DFT results

formula; symmetry; case; functional; remark; result
stannite ZnCu2GeTe4; -; Re_Zn, site fraction 1/4; DFT (r2SCAN); -; "a-axis lattice constant 6.037 Å; c-axis lattice parameter 12.01 Å; mean dopant–neighbour distance over the 4 closest atoms 2.544 Å; change in average atomic volume 0.547 %"
CoLaSb2; No. 129; (100)-oriented surface, slab thickness = 10.9 Å; DFT (PBEsol); -; surface energy per unit area 0.95 J/m²
Ga4CuY5; No. 123; -; DFT-LDA; -; density of states within about 0.2 eV of the Fermi energy 0.664 states/eV per atom
Hf3O; No. 182; -; DFT (r2SCAN); -; "a-axis lattice constant 5.570 Å; c-axis lattice parameter 5.100 Å"
Pd6SiSb2; P-62m; -; DFT (r2SCAN); -; volume 16.5 A^3/atom
Cu2PdHf2; No. 127; (100)-oriented surface, slab thickness = 13.6 Å; vdW-DF; doubtful: it includes the strain energy of another functional's geometry; surface energy per unit area 1.78 J/m²
NiMn3Ba4As4N2; No. 1; -; MACE-MPA-0 (machine-learned potential); -; bulk modulus K 41 GPa
RuCaO3; -; (001) slab, around 8 angstroms thick, outermost oxygen swapped out for selenium; DFT (PBEsol); -; "avg. NN distance rNN 2.075 Å; vertical distance between the top and bottom atoms 9.256 Å; first-neighbor distance from a substitutional site to the film's host atoms 2.341 Å"
ZnCu3Ca2; No. 194; (10-10)-oriented surface, slab thickness = 13.8 Å; SOGGA; -; density of states within about 0.2 eV of the Fermi energy 0.551 states/eV per atom
TiV5Sn2; P-4m2; -; r2SCAN+SOC; -; density of states within about 0.4 eV of the Fermi energy 1.294 states/eV per atom
NaCuC2; P4/mmm; (110) surface, 13.1 Å film; hybrid DFT (HSE06); -; surface energy per unit area 0.16 J/m²
ZnCd2SeTe2; No. 36; -; hybrid DFT (HSE06); -; volume 30.8 A^3/atom
SnGe3Te4; No. 6; Ge_Te^× (site 3 of 4), supercell of 32 atoms; DFT-LDA; -; calculated highest occupied to lowest unoccupied eigenvalue gap 0.000 eV
ZrGe; No. 63; (010)-oriented surface, slab thickness = 20.1 Å; hybrid DFT (HSE06); -; work function 3.36 eV
Pt4ZrS5Se5; No. 8; -; HSE06+D3(BJ); doubtful: it includes the strain energy of another functional's geometry; heat of formation -0.70 eV atom⁻¹
Zn3Ni2IrZr3; No. 189; (10-10)-oriented surface, slab thickness = 18.3 Å; DFT-LDA; -; work function 3.54 eV
orthorhombic CoLa2O4; No. 64; V_Co^×, 28-atom cell, μi = μi(pure element); hybrid DFT (HSE06); doubtful: it includes the strain energy of another functional's geometry; formation energy E_f 1.87 eV
Ga3Co2V; No. 123; (110)-oriented surface, slab thickness = 3.9 Å; DFT (PBEsol); -; work function 4.57 eV
CuAg4; No. 63; (100)-oriented surface, slab thickness = 7.9 Å; hybrid DFT (HSE06); doubtful: it includes the strain energy of another functional's geometry; surface energy per unit area 0.88 J/m²
In7P2As2Sb3; No. 8; Bi_As (site 2 of 2), site fraction 1/6; MS1; doubtful: it includes the strain energy of another functional's geometry; substitutional energy 0.64 eV
Zn7AuPt2; No. 156; (11-20)-oriented surface, slab thickness = 4.3 Å; hybrid DFT (HSE06); -; work function 4.19 eV
AlZr4; No. 87; (110)-oriented surface, slab thickness = 19.8 Å; r2SCAN+SOC; -; work function 3.35 eV
Al7Cu2Ca3; No. 12; (100)-oriented surface, slab thickness = 13.5 Å; DFT (r2SCAN); -; density of states within about 0.2 eV of the Fermi energy 0.426 states/eV per atom
Zr2InS4; P2/m; -; hybrid DFT (HSE06); -; density of states within about 0.4 eV of the Fermi energy 0.280 states/eV per atom
Ba5In4S7Te4; Imm2; Tl substituting for In (next to 2 S), 1 in 8; hybrid DFT (HSE06); -; "a-axis lattice constant 4.398 Å; b-axis lattice constant 39.53 Å; c-axis lattice parameter 7.436 Å; mean dopant–neighbour distance over the 2 closest atoms 2.523 Å; change in average atomic volume 0.247 %"
Pd9WMg2; No. 123; Zn_Mg, site fraction 1/8; r2SCAN+D3(BJ); -; density of states within about 0.4 eV of the Fermi energy 0.609 states/eV per atom
In6PSb5; No. 8; P_Sb^× (site 2 of 5), 36-atom cell, μi = μi(pure element); PET-OMat-S (machine-learned potential); -; formation energy E_f 0.03 eV
TaWMoSi6; I4mm; (110) surface, 4.5 Å film; hybrid DFT (HSE06); -; work function 4.50 eV
Hf3MoC4; P-1; B substituting for C (next to 5 Hf and 1 Mo), 1 in 16; hybrid DFT (HSE06); -; substitutional energy 0.66 eV
Hg3BeS4; No. 121; -; DFT (r2SCAN); -; heat of formation -0.46 eV atom⁻¹
M-type TaLuO4; -; In_Lu, site fraction 1/4; hybrid DFT (HSE06); -; substitutional energy 6.13 eV
Hg2Ag4SiGeSe4Te4; No. 5; -; DFT-LDA; doubtful: the gap is so narrow that the bands may be crossed or inverted; calculated energy gap 0.09 eV